Simulation summary

Compound, Case, Method, Remark, "Infrared intensity (per cell, field normal to the surface) [km/mol]"
α-cristobalite SiO2(101) slab bearing 4.9 single silanols (≡Si-OH) per square nanometer of surface, "band of the symmetric C-H stretch of CH3 bonded to C (one mode per cell) at the reacting site after the step O-MoCl4* + BEt3 → O-MoEtCl3* + BEt2Cl (earlier: MoCl5 binds at O-H and loses Cl as HCl), 1.6 nm² surface cell", r²SCAN+rVV10, not checked against measurements; the product may have lower forms, 0.2